hilgardite-type Pb$_2$B$_5$O$_9$I was studied in r2SCAN shifted to the HSE06 gap, where its absorption threshold for vertical transitions at α = 1 μm⁻¹ equals 4.15 eV, its calculated excess of the optical onset over the energy gap equals 0.00 eV, its absorption threshold for vertical transitions at α = 10 μm⁻¹ equals 4.24 eV, its direct-transition absorption coefficient α(589 nm) equals 0.00 per μm and its η$_{max}$ of an ideal 0.5 μm thick solar cell (direct transitions only) equals 0.0 %.

Li$_2$Se$_2$O$_7$ (Pnma, orthorhombic) was studied in r2SCAN shifted to the HSE06 gap, where its absorption threshold for vertical transitions at α = 1 μm⁻¹ equals 6.00 eV, its calculated excess of the optical onset over the energy gap equals 0.71 eV, its absorption threshold for vertical transitions at α = 10 μm⁻¹ equals 6.37 eV, its direct-transition absorption coefficient α(589 nm) equals 0.00 per μm and its η$_{max}$ of an ideal 0.5 μm thick solar cell (direct transitions only) equals 0.0 %.

CrZrF6 (I4/mmm) was studied in r2SCAN+U shifted to the HSE06 gap, where its absorption threshold for vertical transitions at α = 1 μm⁻¹ equals 5.62 eV, its calculated excess of the optical onset over the energy gap equals 1.81 eV, its absorption threshold for vertical transitions at α = 10 μm⁻¹ equals 5.65 eV, its direct-transition absorption coefficient α(589 nm) equals 0.00 per μm and its η$_{max}$ of an ideal 0.5 μm thick solar cell (direct transitions only) equals 0.0 %.

Within r2SCAN+rVV10 shifted to the HSE06 gap, SnCdK$_2$Cl$_6$ (R3, rhombohedral) is found to have an absorption threshold for vertical transitions at α = 1 μm⁻¹ of 3.73 eV, a calculated excess of the optical onset over the energy gap of 0.54 eV, an absorption threshold for vertical transitions at α = 10 μm⁻¹ of 3.75 eV, a direct-transition absorption coefficient α(589 nm) of 0.00 per μm and a η$_{max}$ of an ideal 0.5 μm thick solar cell (direct transitions only) of 0.4 %.

Within r2SCAN+rVV10 shifted to the HSE06 gap, HoPm$_3$Rb$_4$S$_8$ (R-3m, rhombohedral) (remark: 4f levels left out) is found to have an absorption threshold for vertical transitions at α = 1 μm⁻¹ of 3.60 eV, a calculated excess of the optical onset over the energy gap of 0.49 eV, an absorption threshold for vertical transitions at α = 10 μm⁻¹ of 3.75 eV, a direct-transition absorption coefficient α(589 nm) of 0.00 per μm and a η$_{max}$ of an ideal 0.5 μm thick solar cell (direct transitions only) of 0.9 %.

CdPb$_2$O$_2$ICl (Cm, monoclinic) was studied in r2SCAN+rVV10 shifted to the HSE06 gap, where its absorption threshold for vertical transitions at α = 1 μm⁻¹ equals 3.20 eV, its calculated excess of the optical onset over the energy gap equals 0.25 eV, its absorption threshold for vertical transitions at α = 10 μm⁻¹ equals 4.00 eV, its direct-transition absorption coefficient α(589 nm) equals 0.00 per μm and its η$_{max}$ of an ideal 0.5 μm thick solar cell (direct transitions only) equals 2.3 %.

CoBa$_2$TeO$_6$ (C2/m, monoclinic) was studied in r2SCAN+U shifted to the HSE06 gap, where its absorption threshold for vertical transitions at α = 1 μm⁻¹ equals 4.10 eV, its calculated excess of the optical onset over the energy gap equals 0.73 eV, its absorption threshold for vertical transitions at α = 10 μm⁻¹ equals 4.69 eV, its direct-transition absorption coefficient α(589 nm) equals 0.00 per μm and its η$_{max}$ of an ideal 0.5 μm thick solar cell (direct transitions only) equals 0.2 %.

K$_2$TeBr$_2$Cl$_4$ (I4/m, tetragonal) was studied in r2SCAN+rVV10 shifted to the HSE06 gap, where its absorption threshold for vertical transitions at α = 1 μm⁻¹ equals 3.34 eV, its calculated excess of the optical onset over the energy gap equals 0.37 eV, its absorption threshold for vertical transitions at α = 10 μm⁻¹ equals 3.38 eV, its direct-transition absorption coefficient α(589 nm) equals 0.00 per μm and its η$_{max}$ of an ideal 0.5 μm thick solar cell (direct transitions only) equals 1.8 %.

Within r2SCAN shifted to the HSE06 gap, NpAl$_2$Sr$_3$O$_9$ (P-3m1, trigonal) is found to have an absorption threshold for vertical transitions at α = 1 μm⁻¹ of 3.37 eV, a calculated excess of the optical onset over the energy gap of 0.17 eV, an absorption threshold for vertical transitions at α = 10 μm⁻¹ of 3.47 eV, a direct-transition absorption coefficient α(589 nm) of 0.00 per μm and a η$_{max}$ of an ideal 0.5 μm thick solar cell (direct transitions only) of 1.9 %.

C21H44LiN3Si2 (P1) was studied in r2SCAN+rVV10 shifted to the HSE06 gap, where its absorption threshold for vertical transitions at α = 1 μm⁻¹ equals 4.83 eV, its calculated excess of the optical onset over the energy gap equals 0.07 eV, its absorption threshold for vertical transitions at α = 10 μm⁻¹ equals 7.36 eV, its direct-transition absorption coefficient α(589 nm) equals 0.00 per μm and its η$_{max}$ of an ideal 0.5 μm thick solar cell (direct transitions only) equals 0.0 %.

Within r2SCAN shifted to the HSE06 gap, YbMoO4Cl (P-1) is found to have an absorption threshold for vertical transitions at α = 1 μm⁻¹ of 3.58 eV, a calculated excess of the optical onset over the energy gap of 0.05 eV, an absorption threshold for vertical transitions at α = 10 μm⁻¹ of 3.64 eV, a direct-transition absorption coefficient α(589 nm) of 0.00 per μm and a η$_{max}$ of an ideal 0.5 μm thick solar cell (direct transitions only) of 0.9 %.

Within r2SCAN shifted to the HSE06 gap, MoAg$_2$I$_4$O$_{14}$ (C2/c, monoclinic) is found to have an absorption threshold for vertical transitions at α = 1 μm⁻¹ of 3.36 eV, a calculated excess of the optical onset over the energy gap of 0.16 eV, an absorption threshold for vertical transitions at α = 10 μm⁻¹ of 3.48 eV, a direct-transition absorption coefficient α(589 nm) of 0.00 per μm and a η$_{max}$ of an ideal 0.5 μm thick solar cell (direct transitions only) of 1.9 %.